{"formula": "hexagonal WAl5", "sg": "P6322", "case": "O(i)-V(Al) associate, Al vacancy at the 6g site", "xc": "r²SCAN + defect scattering theory", "remark": "not checked against measurements; only the initial slope, as a whole at.% may add far less", "isotropic average of the dilute-limit defect resistivity per at.% [μΩ cm per at.%]": 19.8, "residual resistivity increase per at.% of defects along [100], dilute limit [μΩ cm per at.%]": 20.0, "c-axis residual resistivity per atomic percent in the dilute limit [μΩ cm per at.%]": 19.5}
{"formula": "Ni2Al3", "sg": "P-3m1", "case": "F at a vacancy of Ni near Ni on Al's site, replacing one 1a Al atom", "xc": "RPBE + defect scattering theory", "remark": "not checked against measurements", "isotropic average of the dilute-limit defect resistivity per at.% [μΩ cm per at.%]": 36.4}
{"formula": "TiSi2", "sg": "Fddd", "case": "P on Si's site near Si on Ti's site, with a the shortest axis and c the longest", "xc": "RPBE + defect scattering theory", "remark": "not checked against measurements; another form has nearly the same energy", "isotropic average of the dilute-limit defect resistivity per at.% [μΩ cm per at.%]": 26.3}
{"formula": "Ni3Si", "sg": "Pm-3m", "case": "added Si atom, having taken the site of one Ni, which it pushed off", "xc": "RPBE + defect scattering theory", "remark": "not checked against measurements; less reliable, as a host atom has left its site", "dilute-limit defect resistivity per at.% [μΩ cm per at.%]": 121}